First-principles data

Ti4CoIr3As4 (P-43m) by r²SCAN+rVV10 (remark: doubtful: it includes the strain energy of another functional's geometry) => enthalpy of mixing ΔH_mix from the F-43m end members TiIrAs and TiCoAs 17.43 meV per atom